Calculated properties

When KLaTeSe (R3m, #160) is calculated with r2SCAN+rVV10, the mean Bader charge (K) is 0.80 e, the mean Bader charge (La) is 1.81 e, the mean Bader charge (Te) is -1.26 e and the mean Bader charge (Se) is -1.34 e.